PET-OMat-S (machine-learned potential) predicts that SrAg4In (space group F-43m) has a Voigt–Reuss–Hill shear modulus of 20.24 GPa, a VRH Young's modulus of 54.04 GPa, an elastic modulus C11 of 74.80 GPa, an elastic modulus C12 of 44.38 GPa, an elastic modulus C44 of 24.52 GPa and a Poisson's ratio (Voigt–Reuss–Hill average) of 0.335.
DFT (PBEsol) predicts that Cs4RbCuO2S (space group P4/mmm) has a Voigt–Reuss–Hill shear modulus of 7.93 GPa, a VRH Young's modulus of 21.33 GPa, an elastic modulus C11 of 39.14 GPa, an elastic modulus C12 of 10.04 GPa and an elastic modulus C13 of 14.95 GPa.
PET-MAD-S 1.6 (machine-learned potential) predicts that In₄AlP₅ (space group Imm2) has a Voigt–Reuss–Hill shear modulus of 33.18 GPa, a VRH Young's modulus of 85.40 GPa, a Poisson's ratio (Voigt–Reuss–Hill average) of 0.287, a Vickers hardness (empirical model) of 5.010 GPa, a longitudinal sound speed in the polycrystalline material of 5.064 km s⁻¹ and a S-wave velocity of the polycrystalline material of 2.767 km s⁻¹.
DFT (PBEsol) gives ZrPb₃O₈ (space group C222) a Voigt–Reuss–Hill shear modulus of 23.92 GPa, a VRH Young's modulus of 67.46 GPa, a maximum zone-centre vibrational frequency of the computational cell of 676.7 cm-1, a Poisson's ratio (Voigt–Reuss–Hill average) of 0.410, a longitudinal sound speed in the polycrystalline material of 4.599 km s⁻¹ and a S-wave velocity of the polycrystalline material of 1.795 km s⁻¹.
PET-OMat-S (machine-learned potential) predicts that Ni3Zn2Al (space group Cmmm) has a Voigt–Reuss–Hill shear modulus of 57.44 GPa, a VRH Young's modulus of 153.1 GPa, a Poisson's ratio (Voigt–Reuss–Hill average) of 0.333, a longitudinal sound speed in the polycrystalline material of 5.456 km s⁻¹, a S-wave velocity of the polycrystalline material of 2.732 km s⁻¹ and a Debye temperature Θ_D from the average sound velocity of 398.5 K.
PET-OMat-S (machine-learned potential) gives Zr₂Ti₂GeSi (space group P4mm) a Voigt–Reuss–Hill shear modulus of 53.72 GPa, a VRH Young's modulus of 140.8 GPa, an elastic modulus C11 of 154.7 GPa, an elastic modulus C12 of 124.3 GPa, an elastic modulus C13 of 77.00 GPa and an elastic modulus C33 of 252.3 GPa.
MACE-MPA-0 (machine-learned potential) predicts that BTaO4 (space group F-43m) has a Voigt–Reuss–Hill shear modulus of 30.09 GPa, a VRH Young's modulus of 82.98 GPa, an elastic modulus C11 of 145.2 GPa, an elastic modulus C12 of 98.27 GPa, an elastic modulus C44 of 35.52 GPa and a Poisson's ratio (Voigt–Reuss–Hill average) of 0.379.
PET-MAD-S 1.6 (machine-learned potential) gives RaCd2P2 (space group P-3m1) a Voigt–Reuss–Hill shear modulus of 24.36 GPa, a VRH Young's modulus of 62.78 GPa, an elastic modulus C11 of 85.18 GPa, an elastic modulus C12 of 30.72 GPa, an elastic modulus C13 of 25.99 GPa and an elastic modulus C33 of 112.0 GPa.
DFT (r2SCAN) predicts that MgAgP (space group P4/nmm) has a Voigt–Reuss–Hill shear modulus of 37.46 GPa, a VRH Young's modulus of 98.18 GPa, an elastic modulus C11 of 145.2 GPa, an elastic modulus C12 of 41.54 GPa, an elastic modulus C13 of 67.28 GPa and an elastic modulus C33 of 135.2 GPa.
MACE-MPA-0 (machine-learned potential) gives BaAs2Sb (space group C2/m) a Voigt–Reuss–Hill shear modulus of 10.68 GPa, a VRH Young's modulus of 28.86 GPa, a Poisson's ratio (Voigt–Reuss–Hill average) of 0.351, a longitudinal sound speed in the polycrystalline material of 2.932 km s⁻¹, a S-wave velocity of the polycrystalline material of 1.404 km s⁻¹ and a Debye temperature Θ_D from the average sound velocity of 149.1 K.
vdW-DF3-opt1 gives NaCdP (space group P63/mmc) a Voigt–Reuss–Hill shear modulus of 19.77 GPa, a VRH Young's modulus of 50.18 GPa, an elastic modulus C11 of 113.5 GPa, an elastic modulus C12 of 60.62 GPa and an elastic modulus C13 of 17.28 GPa.
PET-OMat-S+D3(BJ) (machine-learned potential) gives SrMg₅N₂Sb₂ (space group I4/mmm) a Voigt–Reuss–Hill shear modulus of 52.64 GPa, a VRH Young's modulus of 128.2 GPa, a maximum zone-centre vibrational frequency of the computational cell of 494.8 cm-1, a Poisson's ratio (Voigt–Reuss–Hill average) of 0.217, a longitudinal sound speed in the polycrystalline material of 5.729 km s⁻¹ and a S-wave velocity of the polycrystalline material of 3.443 km s⁻¹.